DFT results

a shorted capacitor of polar (Pca21) Hf0.5Zr0.5O2 (001) between O-ended RuO2(100) electrodes, 8 cation planes thick, ordered alloy, rutile RuO2 strained to fit the film, abrupt single-domain model, polarization counted from cubic fluorite, with 1/2 H added for each outermost cation at its top interface, polarized toward the top interface | PBEsol on r²SCAN+rVV10 geometries (remark: not checked against measurements; an electrode reconstructed; an energy is sensitive to spin; the reference film became distorted at an interface; includes any change in the interface's reconstruction) | hydrogenation energy of the interface relative to the stoichiometric one, referenced to H2 at 0 K, uncorrected -0.77 eV per H added